Simulation summary

r2SCAN meta-GGA predicts that AuCu4Mn (space group Cmmm, no. 65) has a volume per atom of 13.1 A^3/atom.